DFT results

Calculations on the (110) surface of C1 N4 Ti5 (space group I4/mmm, No. 139) (slab thickness = 8.4 Å) with HSE12s yield a D(E) averaged from about 0.2 eV below to about 0.2 eV above E_F of 0.305 states/eV per atom.
With r2SCAN, we obtain for the (001) surface of In1 Zr2 (space group C2/m, No. 12) (slab thickness = 20.7 Å) a D(E) averaged from about 0.2 eV below to about 0.2 eV above E_F of 0.843 states/eV per atom.
Calculations on the (100) surface of Bi2 Co1 Hf4 (space group I4/mcm, No. 140) (slab thickness = 10.9 Å) with PBEsol yield a D(E) averaged from about 0.2 eV below to about 0.2 eV above E_F of 0.997 states/eV per atom.
With HSE06, we obtain for a (100) film of PdAu4In (about 9 Å thick (on the ordered crystal's own axes)) (remark: doubtful) a D(E) averaged from about 0.2 eV below to about 0.2 eV above E_F of 0.418 states/eV per atom.